Simulation summary

r2SCANh run on Ag15CuB16O32 [P1] finished: net magnetization = 0.00 μB per atom
r2SCAN+rVV10 run on Ge7Hf6Se7 [I4/mmm] finished: volume per atom = 19.2 Å3/atom
r2SCANh run on CaWO4 [I41/a] finished: net magnetization = 0.00 μB per atom
DFT (r2SCAN) run on Ce3La6N10 [Cm] finished: net magnetization = 0.00 μB per atom
r2SCAN+U run on Hg4O25Ta4Ti6 [P-1] (remark: the crystal is unstable) finished: energy cost of O2 loss = 1.29 eV per molecule
DFT (r2SCAN) run on AlBr3Y3 [Pm-3m], (1 0 0) surface (remark: on the Y2AlBr side of (100), nearest to Al and Y) finished: energy barrier for dissociating gaseous H2 on the surface (r²SCAN) = 0.2 eV, kinetic barrier to dissociation of surface-bound H2 with the r2SCAN meta-GGA = 0.48 eV, transition-state (TS) energy for H2 splitting at the r2SCAN level = 0.20 eV
r2SCAN+rVV10 run on Sr8Ni11Rh [P-3m1] (remark: the magnetic order is undecided) finished: net magnetization = 0.12 μB per atom
DFT (r2SCAN) run on AgAlMgO4Zn [Pc] finished: net magnetization = 0.00 μB per atom
DFT (r2SCAN) run on CsIr11LiSb2Ti2 [P4/mmm] finished: formation enthalpy = -0.46 eV per atom
DFT (r2SCAN) run on ordered GeTe0.4S1.6 [P-4] finished: rigidity modulus = 5 GPa, elastic modulus (E) = 12 GPa
DFT (r2SCAN) run on Al15Cu4Li13MgS25Se7 [P1] finished: calculated density = 2.72 g cm⁻³, energy relative to the most stable decomposition products = 31 meV/atom, cohesive energy E_c = 4.11 eV per atom
r2SCAN+rVV10 run on In8SeS5Cl6 [Cm] finished: rigidity modulus = 12 GPa, elastic modulus (E) = 30 GPa